When RbK4CuBi2 (R-3m) is calculated with PBEsol+D3, the elastic constant C44 is -1.79 GPa.

When PdCu2Ag (P4/mmm) is calculated with PET-OMat-S (machine-learned potential), the elastic constant C44 is 74.52 GPa, the Poisson's ratio (Hill average) is 0.361, the longitudinal speed of sound in a polycrystal is 4.294 km/s, the transverse speed of sound in a polycrystal is 2.003 km/s and the elastic Debye temperature is 277.5 K.

When Sc6IrCo (I4/mmm) is calculated with PET-OMat-S (machine-learned potential), the elastic constant C44 is 43.61 GPa, the Poisson's ratio (Hill average) is 0.288, the longitudinal speed of sound in a polycrystal is 4.702 km/s, the transverse speed of sound in a polycrystal is 2.566 km/s and the elastic Debye temperature is 310.0 K.

We ran PBEsol on Au2InSn4 (R-3m) and found that its elastic constant C44 is 17.43 GPa, its Poisson's ratio (Hill average) is 0.406, its longitudinal speed of sound in a polycrystal is 3.024 km/s, its transverse speed of sound in a polycrystal is 1.203 km/s and its elastic Debye temperature is 138.4 K.

We ran SevenNet-0 (machine-learned potential) on Hf2CAs (P63/mmc) and found that its elastic constant C44 is 96.29 GPa, its Poisson's ratio (Hill average) is 0.310, its longitudinal speed of sound in a polycrystal is 4.763 km/s, its transverse speed of sound in a polycrystal is 2.499 km/s and its elastic Debye temperature is 331.1 K.

When Rb3PoF (Pm-3m) is calculated with PBEsol, the elastic constant C44 is 11.28 GPa, the Poisson's ratio (Hill average) is 0.234, the longitudinal speed of sound in a polycrystal is 2.729 km/s, the transverse speed of sound in a polycrystal is 1.608 km/s and the elastic Debye temperature is 163.9 K.

When Au5In (R32) is calculated with PET-OMat-S (machine-learned potential), the elastic constant C44 is 20.99 GPa, the Poisson's ratio (Hill average) is 0.428, the longitudinal speed of sound in a polycrystal is 2.922 km/s, the transverse speed of sound in a polycrystal is 1.037 km/s and the elastic Debye temperature is 132.5 K.

We ran MACE-MPA-0 (machine-learned potential) on CdPb4Te5 (I4/mmm) and found that its elastic constant C44 is 12.35 GPa and its Poisson's ratio (Hill average) is 0.284.

We ran vdW-DF3-opt1 on YAgCuPb (F-43m) and found that its elastic constant C44 is 35.49 GPa and its Poisson's ratio (Hill average) is 0.396.

We ran MACE-MPA-0 (machine-learned potential) on CuMnS2 (P63/mmc) and found that its elastic constant C44 is 21.16 GPa, its Poisson's ratio (Hill average) is 0.288, its longitudinal speed of sound in a polycrystal is 4.815 km/s, its transverse speed of sound in a polycrystal is 2.626 km/s and its elastic Debye temperature is 341.4 K.

When Hf4GaGeSi2 (P-6m2) is calculated with PET-MAD-S 1.6 (machine-learned potential), the elastic constant C44 is 97.83 GPa, the Poisson's ratio (Hill average) is 0.318, the longitudinal speed of sound in a polycrystal is 4.158 km/s, the transverse speed of sound in a polycrystal is 2.146 km/s and the elastic Debye temperature is 265.0 K.

When MoMnAs (P4/nmm) is calculated with PET-OMat-S (machine-learned potential) (remark: not the ground state), the elastic constant C44 is 1.73 GPa and the Poisson's ratio (Hill average) is 0.451.

We ran PET-MAD-S 1.6 (machine-learned potential) on CdTi2Mo (P4/mmm) and found that its elastic constant C44 is 56.73 GPa, its Poisson's ratio (Hill average) is 0.298, its longitudinal speed of sound in a polycrystal is 4.981 km/s, its transverse speed of sound in a polycrystal is 2.670 km/s and its elastic Debye temperature is 344.1 K.

When Fe2SnSi (P4/mmm) is calculated with MACE-MPA-0 (machine-learned potential), the elastic constant C44 is 64.93 GPa, the Poisson's ratio (Hill average) is 0.288, the longitudinal speed of sound in a polycrystal is 4.788 km/s, the transverse speed of sound in a polycrystal is 2.611 km/s and the elastic Debye temperature is 371.7 K.

When ScInB2N4 (P4/mmm) is calculated with PET-MAD-S 1.6 (machine-learned potential), the elastic constant C44 is 134.2 GPa, the Poisson's ratio (Hill average) is 0.248, the longitudinal speed of sound in a polycrystal is 8.574 km/s, the transverse speed of sound in a polycrystal is 4.960 km/s and the elastic Debye temperature is 768.9 K.

We ran r²SCAN on wurtzite InSb and found that its elastic constant C44 is 17.79 GPa, its Poisson's ratio (Hill average) is 0.282, its Vickers hardness (empirical estimate) is 3.316 GPa, its longitudinal speed of sound in a polycrystal is 3.601 km/s, its transverse speed of sound in a polycrystal is 1.984 km/s and its elastic Debye temperature is 200.9 K. In the lab, InSb (F-43m) shows a Knoop hardness of 2.2 GPa, a longitudinal speed of sound of 3.7 km/s, a transverse speed of sound of 1.91 km/s (293 K) and a Debye temperature of 200 K (calorimetric, limit at 0 K). In the lab, InSb (sphalerite, F-43m) shows a Poisson's ratio of 0.27.